Simulation summary

Formula & Symmetry & System & Functional & Remark & Result \\
\hline
NiMn2Cr & P4/mmm & +1.5% uniaxial strain along [100], other dimensions held & DFT-r2SCAN & doubtful & mean distance to the nearest neighbour 2.570 Å; shortest distance from Ni to its first shell of neighbours 2.554 Å; longest distance from Ni to its first shell of neighbours 3.045 Å \\
CuPd2Pt & Cmmm & - & MS-PBEl & - & density of states within about 0.2 eV of the Fermi level 0.945 states/eV per atom; mean Fermi velocity 3.996 10⁵ m/s \\